Calculated properties

Crystal & System & Functional & Remark & Result \\
\hline
4H-SiC & Sc–C defect pair (ScSi–CSi), lowest formation energy configuration for each q & DD-r2SCAN & not checked against measurements & charge-state -1 relaxation volume, Fermi level pinned to the valence band edge -0.1 Å3; charge-state -1 relaxation volume, Fermi level pinned to the conduction band edge -0.6 Å3; change in formation energy per unit tensile biaxial strain in the (001) plane for charge state -1 with the Fermi level at the valence band maximum -31 meV/%; dE_f/dε for uniaxial stress ∥ [100] (ε > 0 in tension, q = -1, E$_F$ = E$_{VBM}$, min. over orientations) -48 meV/%; upper limit over orientations of the formation energy vs. tensile strain slope, uniaxial stress along [100], charge -1, Fermi energy at the valence band edge 12 meV/% \\
m-HfO$_2$ & Ti–Lu defect pair (TiHf–LuHf), lowest formation energy configuration for each q & DD-r2SCAN & not checked against measurements & Ω$_{rel}$ at q = 0 0.0 Å3 \\